Within DFT-HSE06, GaAl3Mn3YO12 (space group R-3) (UUD spin structure) is found to have a maximum local spin moment of 3.814 μB and an energy difference ΔE with respect to the FM-initialised solution of -9.596 meV per Mn atom.
Fe3W2Si (space group P6_3/mmc) (parallel spin configuration) was studied in DFT-r2SCAN, where its maximum local spin moment equals 2.494 μB.
Within DFT-HSE06, CrGaB2O6 (space group R-3) (+2.25% uniaxial strain along [0001]) is found to have a maximum local spin moment of 2.885 μB.
Within DFT (LDA), CoCu2I4 (space group Fmm2) (under biaxial strain of +0.75% in the (001) plane) is found to have a maximum local spin moment of 2.125 μB.
Within LAK, a nanosheet of chromium(III) oxychloride is found to have a maximum local spin moment of 2.911 μB.
Within HSE12, V2MnBaK2O8 (space group P-3m1) (under biaxial strain of -1% in the (11-20) plane) is found to have a maximum local spin moment of 4.566 μB.
Ag3CeAs2 (space group P-3m1) was studied in DFT-HSE06, where its maximum local spin moment equals 0.985 μB.
Within TASK, Fe4LaBaO7 (space group I-4) is found to have a maximum local spin moment of 3.803 μB.
Within PBEsol+SOC, Cr5Ir (space group P4/mmm) is found to have a maximum local spin moment of 0.408 μB and a largest magnitude of the atomic orbital moment μL of 0.014 μB.
Co3CaSiGe3O12 (space group R-3) was studied in DFT-HSE06, where its maximum local spin moment equals 2.676 μB.
Sr2FeAsO6 (space group I4/m) (spins alternating (110) planes) was studied in DFT-r2SCAN, where its maximum local spin moment equals 4.022 μB and its median optical transition energy equals 6.622 eV.
FeBaS2O8 (space group P-3m1) (uniaxially strained by -0.75% along [0001]) was studied in DFT-PBEsol, where its maximum local spin moment equals 3.491 μB, its strain energy equals 0.146 meV per atom and its uniaxial stress σ (positive in tension) equals -0.438 GPa.
Mn6Zr2B (space group Fm-3m) (parallel spin configuration) was studied in WC, where its maximum local spin moment equals 1.684 μB.
NpSi2 (space group C2/c) was studied in DFT-PBEsol (remark: doubtful: the result may have an error that comes from the set-up or the analysis), where its maximum local spin moment equals 3.306 μB.
IrMgF6 (space group R-3) was studied in DFT (LDA) (remark: doubtful: the smearing may have much effect on the result), where its maximum local spin moment equals 0.589 μB.
fluorite-type americium dioxide (under biaxial strain of +2.25% in the (001) plane) was studied in LDA+U, where its maximum local spin moment equals 5.670 μB, its strain energy equals 12.89 meV per atom and its mean in-plane stress (negative in compression) equals 7.436 GPa.
Within PBEsol+U, SnNiNa2O4 (space group P2/m) (UUD spin structure) is found to have a maximum local spin moment of 1.678 μB and a total energy relative to the ferromagnetically initialised calculation of -3.029 meV per Ni atom.
HfZrVS6 (space group R3) was studied in HSE06+D3(BJ), where its maximum local spin moment equals 1.553 μB.
Within DFT-r2SCAN, NiCo2SrF8 (space group P2/m) (remark: not the ground state) is found to have a maximum local spin moment of 2.776 μB.
Mo2Y5O12 (space group C2/m) was studied in BEEF-vdW, where its maximum local spin moment equals 0.325 μB.
Within DFT-r2SCAN, In3AlRh2Cu2Fe4Hf4 (space group Fmm2) (under biaxial strain of +1% in the (001) plane) (remark: doubtful) is found to have a maximum local spin moment of 2.208 μB, a strain energy of 2.099 meV per atom and a mean in-plane stress (negative in compression) of 2.059 GPa.
Within DFT-PBEsol, BaOsF6 (space group R-3m) (at 5 GPa) (remark: doubtful: the result may have an error that comes from the set-up or the analysis) is found to have a maximum local spin moment of 1.135 μB.
Fe4As5O13 (space group P-1) was studied in mBEEF (remark: not the ground state), where its maximum local spin moment equals 4.131 μB.
Within PBEsol+SOC, Ag2MnCl4 (space group I-4) is found to have a maximum local spin moment of 4.358 μB and a largest magnitude of the atomic orbital moment μL of 0.003 μB.
Within DFT-HSE06, Cu2AgScF8 (space group I-4) (under biaxial strain of +2.4% in the (001) plane) is found to have a maximum local spin moment of 0.847 μB, a strain energy of 6.383 meV per atom and a mean in-plane stress (negative in compression) of 3.384 GPa.
SrCo3O4 (space group Cmmm) was studied in DFT-r2SCAN, where its maximum local spin moment equals 2.335 μB.
SnMnNa2Te4 (space group P-4) was studied in DFT-HSE06, where its maximum local spin moment equals 4.392 μB and its median optical transition energy equals 4.215 eV.
Ba2UMnS6 (space group Fm-3m) was studied in N12-SX, where its maximum local spin moment equals 4.053 μB.
Within HSEsol, IrCsF6 (space group R-3m) is found to have a maximum local spin moment of 1.383 μB.
LaCuF6 (space group R-3) was studied in DFT-PBEsol, where its maximum local spin moment equals 1.085 μB.
Mn2CaO5 (space group Pmmn) was studied in BEEF-vdW (remark: not the ground state), where its maximum local spin moment equals 2.658 μB.
Within DFT-HSE06, VNbF6 (space group I4/mmm) (under biaxial strain of +1% in the (110) plane) is found to have a maximum local spin moment of 2.631 μB.